First-principles data

* gas-phase dissociative ionization e⁻ + SnCl2(thf) → SnCl2 + THF⁺ + 2 e⁻, thf: tetrahydrofuran: r2SCAN-D4//ωB97X-D3(BJ) (remark: not checked against measurements) Eth (thermochemical, 0 K) 9.80 eV
* gas-phase dissociative ionization e⁻ + RhCp(C2H4)2 → Rh(C2H4)2 + Cp⁺ + 2 e⁻: r2SCAN-D4//ωB97X-D3(BJ) (remark: not checked against measurements) Eth (thermochemical, 0 K) 11.64 eV
* gas-phase ion-pair formation e⁻ + Ir(NMe2)3 → Ir(NMe2)2⁺ + NMe2⁻ + e⁻: ωB97M-V//ωB97X-D3(BJ) (remark: not checked against measurements; a ground state's spin is unsure) Eth (thermochemical, 0 K) 9.56 eV
* gas-phase dissociative ionization e⁻ + TeMe(SiH3) → Te(SiH3) + CH3⁺ + 2 e⁻: CCSD(T)//ωB97X-D3(BJ) (remark: not checked against measurements) Eth (thermochemical, 0 K) 11.98 eV